Simulation summary

At the GGA-PBE level, Co₈Si₃Ge in No. 6 (FM) shows a DOS within ~0.4 eV of E_F of 0.975 states/eV per atom, a near-E_F spin polarization of -5.82 % and a highest spin magnetic moment among all atomic sites of 0.357 μB. At the LAK level, La-123 (Ba₂LaCu₃O₇) shows a DOS within ~0.4 eV of E_F of 0.281 states/eV per atom. At the r²SCAN level, Hf₅TiN₆ in No. 123 (uniaxial strain ∥ [100]: -1%) shows a DOS within ~0.4 eV of E_F of 0.321 states/eV per atom. According to LDA, CoAl in No. 194 (non-spin-polarized) has a DOS within ~0.4 eV of E_F of 0.930 states/eV per atom and an energy relative to the ferromagnetically initialized state of 7.12 meV per Co atom. According to r2SCAN+SOC, IrPd₂Ni₅Si₈ in No. 6 (uniaxial strain ∥ [100]: +1.5%) has a DOS within ~0.4 eV of E_F of 0.291 states/eV per atom. According to GFN1-xTB (tight binding), NbWMo₂Se₈ in No. 156 (at 8 GPa) has a DOS within ~0.4 eV of E_F of 0.292 states/eV per atom. According to GGA-PBEsol, rhombohedral Sb in R-3m (remark: doubtful) has a DOS within ~0.4 eV of E_F of 0.181 states/eV per atom. At the GGA-PBEsol level, Mo₃SnS₈ in No. 25 (biaxial ε_∥ = +2.4%, (010) plane) (remark: doubtful: the average over energy may be far from the value at the Fermi level itself, and can even change the other way) shows a DOS within ~0.4 eV of E_F of 0.234 states/eV per atom. According to GGA-PBEsol, CaMg₁₄Zr in No. 187 has a DOS within ~0.4 eV of E_F of 0.582 states/eV per atom. At the r2SCAN+D4 level, Al₃B₅As₈ in No. 8 (biaxial ε_∥ = -2%, (010) plane) shows a DOS within ~0.4 eV of E_F of 0.045 states/eV per atom. According to r²SCAN, Mo₂C in No. 60 has a DOS within ~0.4 eV of E_F of 0.546 states/eV per atom. According to LDA, Cr2As in P4/nmm (-1% biaxial strain in the (001) plane) has a DOS within ~0.4 eV of E_F of 0.978 states/eV per atom, a highest spin magnetic moment among all atomic sites of 0.892 μB, an E_strain of 3.113 meV per atom and a mean biaxial stress (tension positive) of -4.228 GPa. Experiment gives unstrained Cr2As (Cu2Sb type, P4/nmm) an ordered moment of 1.34 μB (for Cr, site M(II)).